First-principles data

When rhombohedral La2AgC in R-3m is calculated with DFT (r2SCAN), the (ρλ)_ab is 14.65 10⁻¹⁶ Ω m² and the ρλ along the c-axis is 64.28 10⁻¹⁶ Ω m². When tetragonal Hf2SnAs3 in P-4m2 is calculated with DFT-PBEsol, the (ρλ)_ab is 16.94 10⁻¹⁶ Ω m², the ρλ along the c-axis is 40.04 10⁻¹⁶ Ω m², the ν_VRH is 0.303, the isotropic aggregate VP is 4.307 km/s, the polycrystalline transverse sound velocity is 2.289 km/s and the elastic Debye temperature θD is 282.4 K. We ran DFT (r2SCAN) on rhombohedral Mo2AuC in R-3m (keeping the Nb2AuC lattice) and found that its (ρλ)_ab is 11.02 10⁻¹⁶ Ω m² and its ρλ along the c-axis is 9.449 10⁻¹⁶ Ω m². We ran DFT-PBEsol on Pt in Fm-3m (+2.25% biaxial strain in the (111) plane) and found that its (ρλ)_ab is 3.965 10⁻¹⁶ Ω m², its ρλ along the c-axis is 3.084 10⁻¹⁶ Ω m², its E_strain is 14.50 meV/atom and its mean in-plane stress σ∥ (positive = tensile) is 6.912 GPa. When tetragonal La2RhZnC in P4/mmm is calculated with DFT-PBEsol, the (ρλ)_ab is 16.26 10⁻¹⁶ Ω m², the ρλ along the c-axis is 10.06 10⁻¹⁶ Ω m², the ν_VRH is 0.324, the isotropic aggregate VP is 4.507 km/s, the polycrystalline transverse sound velocity is 2.301 km/s and the elastic Debye temperature θD is 276.3 K. When tetragonal TiMoN in P4/mmm is calculated with DFT (r2SCAN), the (ρλ)_ab is 5.536 10⁻¹⁶ Ω m² and the ρλ along the c-axis is 8.257 10⁻¹⁶ Ω m². When ZrTaC in R3m is calculated with DFT (r2SCAN), the (ρλ)_ab is 12.74 10⁻¹⁶ Ω m² and the ρλ along the c-axis is 8.099 10⁻¹⁶ Ω m². We ran DFT (r2SCAN) on rhombohedral Sr2Y in R-3m (keeping the Sr2Ca lattice) and found that its (ρλ)_ab is 22.36 10⁻¹⁶ Ω m² and its ρλ along the c-axis is 15.24 10⁻¹⁶ Ω m².